DFT results

Within PBEsol (partly with r²SCAN force constants) + T-matrix and Boltzmann transport, substitutional Ca on the Si site in 3C-silicon carbide [F-43m] (charge -1, 1 unpaired electron, no free-carrier scattering, 1e20 defects/cm³) (remark: the same calculation in r2SCAN missed its lab check on dopants that give free carriers; the defect's scattering is probably a little low; leaves out scattering by the defect's spin or reorientation; may not be converged in the phonon mesh; from a small supercell, whose images affect the defect strongly; sensitive to a small gap between the defect's levels) is found to have a phonon thermal conductivity at 200 K of 219 W/m-K, a phonon thermal conductivity at 400 K of 142 W/m-K and a phonon thermal conductivity at 600 K of 105 W/m-K.